Compound, System, Theory, Remark, d_min(Al_molecule–N_inhibitor) [Å], "z(Al, precursor) − z(top heavy atom, undisturbed layer) [Å]", net charge of the adsorbed molecule by Bader charge analysis [e]
amorphous SiO2 with 4.1 OH per nm², "trimethylaluminium adsorbed on a full inhibitor layer of bis(dimethylamino)dimethylsilane (bound by SiMe2(NMe2)2 + H* → SiC4H12N* + C2H7N; 2.1 per nm²), less one molecule per cell,, 1.45 nm² cell", r2SCAN+rVV10, one patch of a glass that a learned potential made; the reference layer relaxed to a lower form; the slab has a lower form, 2.08, 0.8, 0.01